DFT results

A Si-for-C substitution in rhombohedral CrRbC2O6 (R-3) (1 in 8) was studied in r2SCAN, where its cell spin magnetic moment equals 12 μB and its max. atomic spin moment m_s equals 2.616 μB. A B-for-N substitution (next to 6 Nb) in hexagonal Nb3ZrN4 (P-6m2) (1 in 16) was studied in BEEF-vdW (remark: doubtful: it includes the strain energy of another functional's geometry), where its substitution energy E_sub equals 1.42 eV. Within HSEsol, a (100) slab of monoclinic GaNi8Pt2 (C2/m) (12.3 Å film) is found to have an electronic density of states near the Fermi level (within about 0.2 eV) of 0.222 states/eV per atom, a spin polarization near E_F of -8.27 % and a max. atomic spin moment m_s of 1.129 μB. Within HISS, YPSe4 (P-1) is found to have a calculated minimum vertical band gap of 2.431 eV.